Computed values

Compound	Space group	Case	Method	Remark	Result
BF3/Rh(100)	-	-	r2SCAN+rVV10//rev-vdW-DF2	the same calculation in rev-vdW-DF2 missed its lab check	adsorption energy E_ads (negative = bound) -0.32 eV; formation energy relative to HF(g), BH3(g) and H2(g) -4.62 eV
monoclinic zirconia	-	Ru(Zr) defect, charge -1, spin 1/2, about C1 symmetry, nucleus: O with 3 Zr at 2.14 to 2.26 Å and 1 Ru at 2.16 Å, 2.16 Å from the atom with the most spin	DD-PBE0 on HSE06 geometries	-	¹⁷O hyperfine coupling (A_xx + A_yy + A_zz)/3 -9.44 MHz; anisotropic part b of the ¹⁷O hyperfine interaction (A∥ = a_iso + 2b) -4.04 MHz; ¹⁷O nuclear quadrupole coupling e²Qq/h -2.25 MHz; net spin within the atom's Voronoi cell 0.021 electrons
cubic scandium oxide	#206	F(O) defect, overall spin moment 0 μB when the defect charge is +1, 1 μB when it is 0	DD-r2SCAN	from an extrapolated curve; such barriers missed their lab check, and real ones can be far lower	classical thermal barrier for electron capture from the 1D configuration-coordinate model, starting charge state +1 0.03 eV; Marcus barrier height for electron trapping at the defect with charge +1 0.04 eV
TiN(111) slab capped by a complete layer of NH in place of the next N plane	-	surface N atom (bonded to H and 3 Ti, and to Hf of the adsorbate; donating an H bond to O; level with the adsorbate-free surface's top heavy atom; one of 3 alike) beside intact adsorbed Hf(OMe)4, adsorption density 1.08 nm⁻²	r2SCAN+rVV10	an idealized termination	bond distance R(N–H) 1.03 Å; smallest bonded N–Ti distance 2.02 Å; longest N–Ti bond length 2.10 Å; surface–adsorbate N–Hf bond length 2.53 Å; H···A contact length of the donated hydrogen bond (A = O) 1.91 Å
CH2C(N)NC adsorbed on the Al/Ru-terminated RuAl(110) surface	-	-	rev-vdW-DF2	-	q_Bader(ads) -1.53 e; ΔΦ_ads at an area of 1.01 nm² per adsorbate -0.02 eV; maximum harmonic vibrational wavenumber of the adsorbate 3139 cm⁻¹
amorphous indium gallium zinc oxide with an atomic ratio of In:Ga:Zn = 3:1:2	-	O atom (bonded to 2 In, 1 Ga and 1 Zn; 2.77 Å from the defect) at an O vacancy with one H 4.0 Å away (charge -1; as H on metal; the missing O was bonded to 2 In and 2 Zn; the metals nearest to the vacant site are In at 1.3 Å, In at 1.7 Å, In at 2.8 Å, Zn at 3.8 Å and Ga at 3.8 Å)	HSE06 on r2SCAN geometries	such values missed their lab check; a learned potential made the glass; metals trap two of the electrons, and in HSE06 such forms are almost never as stable as charge +1	¹⁷O quadrupole coupling constant (C_Q) 1.42 MHz
H at an interstitial site in amorphous In-Ga oxide (In:Ga = 1:2 at. ratio)	-	180-atom supercell, sample 8, E_F at the CBM, referenced to ½H2	HSE06	a learned potential made the glass; the activation energy is too high, to judge by measurements	sum of the lowest formation energy and the long-range migration barrier, charge +1 0.57 eV
reaction Ti(N(CH3)2)2Cl2* + SiI3* → Ti(N(CH3)2)2Cl* + SiClI3* on Si-terminated C49-TiSi2(021) (axes a < c < b)	-	-	harmonic transition-state theory on optB88-vdW//rev-vdW-DF2	the same calculation in rev-vdW-DF2 missed its lab check on barriers; further bonds break past the saddle	base-10 logarithm of the per-site reverse rate constant in s⁻¹ at 300 °C and unit coverages 13.1